trigonal Na<sub>2</sub>Sn<sub>3</sub>B<sub>3</sub>N<sub>3</sub>Se<sub>4</sub> in No. 150
functional: r2SCAN+rVV10
ρ<sub>calc</sub>: 4.44 g/cm3
signed distance to the hull of all other phases (positive above): 95 meV atom⁻¹
atomisation energy per atom: 4.71 eV/atom

trigonal thorium protactinium oxide (Th<sub>2</sub>Pa<sub>2</sub>O<sub>9</sub>) in No. 164
functional: DD-r2SCANH with spin-orbit coupling
difference between the lowest direct and fundamental band gaps (E<sub>dir</sub> − E<sub>g</sub>) in DD-r2SCANH: 0.10 eV

rhombohedral Ti<sub>2</sub>Ge<sub>2</sub>N in No. 166
functional: r²SCAN
magnetization M: 0.00 μB/atom

cubic intermetallic MoTc<sub>2</sub>Be in No. 225
functional: r²SCAN
bulk modulus: 256 GPa

monoclinic cadmium zinc beryllium sulfide (CdZn<sub>2</sub>Be<sub>2</sub>S<sub>5</sub>) in No. 4
functional: r2SCAN+rVV10
E<sub>f</sub>: -1.02 eV/atom

trigonal cesium gold iodide (Cs<sub>3</sub>AuI<sub>2</sub>) in No. 164
functional: HSEsol
volume: 44.0 A^3/atom

tetragonal intermetallic Cr<sub>3</sub>Ir<sub>2</sub>Au<sub>2</sub> in No. 139, (001) face
functional: RPBE
remark: on (001), next to Au
DFT-RPBE H<sub>2</sub> dissociation barrier starting from the gas-phase molecule: 1.16 eV
RPBE transition-state energy for H<sub>2</sub> dissociation: 1.16 eV
RPBE energy of H<sub>2</sub> fragments coadsorbed on neighboring sites: 0.74 eV

monoclinic gallium aluminum selenide (GaAl<sub>2</sub>Se<sub>3</sub>) in No. 12
functional: r2SCAN+D4
ρ<sub>calc</sub>: 3.95 g/cm3
signed distance to the hull of all other phases (positive above): 61 meV atom⁻¹

cubic intermetallic Ti<sub>2</sub>ReAl in No. 225, (331) face
functional: PBEsol
work function Φ: 4.25 eV

Hf3GeSi5 in F222
functional: r²SCAN
magnetization M: 0.00 μB/atom

orthorhombic strontium lutetium oxide (SrLu<sub>2</sub>O<sub>4</sub>) in No. 63, (130) face
functional: r²SCAN
ionization energy: 4.20 eV

hexagonal intermetallic RuIr<sub>2</sub>Zn<sub>9</sub> in No. 194, (10-10) face
functional: r²SCAN
work function Φ: 4.50 eV

cubic niobium cobalt silicide (Nb<sub>3</sub>Co<sub>2</sub>Si) in No. 227
functional: r²SCAN
E<sub>f</sub>: -0.34 eV/atom

monoclinic Hf<sub>9</sub>C<sub>4</sub>N<sub>6</sub> in No. 15
functional: r²SCAN
bulk modulus: 241 GPa

orthorhombic yttrium germanide (YGe) in No. 62
functional: r²SCAN
ρ<sub>calc</sub>: 5.90 g/cm3
signed distance to the hull of all other phases (positive above): -36 meV atom⁻¹
atomisation energy per atom: 4.98 eV/atom
N(E<sub>F</sub>): 0.40 per eV per atom

MgPd in Pnma
functional: LDA
ρ<sub>calc</sub>: 7.07 g/cm3
signed distance to the hull of all other phases (positive above): 106 meV atom⁻¹
N(E<sub>F</sub>): 0.32 per eV per atom

rhombohedral KIn<sub>3</sub>Ta<sub>3</sub>WO<sub>12</sub> in No. 166, (10-11) face
functional: r²SCAN
surface energy σ: 0.86 J m⁻²

orthorhombic Cs<sub>6</sub>Cu<sub>3</sub>FeTa<sub>2</sub>Se<sub>4</sub>S<sub>8</sub> in No. 70
functional: r²SCAN
volume: 31.6 A^3/atom

triclinic Li<sub>2</sub>Y<sub>14</sub>IrO<sub>14</sub>I<sub>18</sub>Cl in No. 2
functional: r²SCAN
bulk modulus: 31 GPa

tetragonal LiZn<sub>2</sub>BS<sub>4</sub> in No. 121
functional: r²SCAN
shear modulus μ: 38 GPa
elastic modulus: 98 GPa

monoclinic MgZnP<sub>2</sub>Se<sub>6</sub> in No. 4, (001) face
functional: r2SCAN+rVV10
surface energy σ: 0.41 J m⁻²

monoclinic KSmP<sub>2</sub>S<sub>6</sub> in No. 4
functional: r²SCAN
ρ<sub>calc</sub>: 3.02 g/cm3
signed distance to the hull of all other phases (positive above): -24 meV atom⁻¹

cubic NaLa<sub>3</sub>SiSe<sub>3</sub> in No. 214
functional: HSE06
calculated band-gap energy: 0.39 eV

hexagonal zirconium germanide (Zr<sub>5</sub>Ge<sub>3</sub>) in No. 193
functional: r²SCAN
minimum directional plasma frequency: 2.43 eV
ω<sub>p</sub> (maximum over directions): 3.37 eV
a-axis plasma energy ħω_p: 2.43 eV
plasma energy along the b direction: 2.43 eV
plasma energy along the c direction: 3.37 eV
rms Fermi velocity: 3.76 10⁵ m/s